an O vacancy near the interface of amorphous Al2O3 on β-Ga2O3(-201), 1.0 Å into the amorphous Al2O3 from interface 2, at a site bonded to 3 Al / HSE06 (remark: one site in one model; one charge is only metastable; a lower structure may be missing; this method missed its lab check) / ε(+2/+1) − E_VBM(β-Ga₂O₃) 5.06 eV / transition level below conduction band of β-Ga2O3 (+2/+1) -0.87 eV / +2/+1 trap level above the valence band edge of amorphous Al₂O₃ 4.35 eV / trap level (+2/+1) below EC of a-Al₂O₃ 1.09 eV / ε(+2/0) − E_VBM(β-Ga₂O₃) 4.54 eV / transition level below conduction band of β-Ga2O3 (+2/0) -0.35 eV